DFT results

## Pb6 S5 Se1(010) in C2/m, #12, 12.8-Å-thick slab
r2SCAN results
electron affinity: 3.35 eV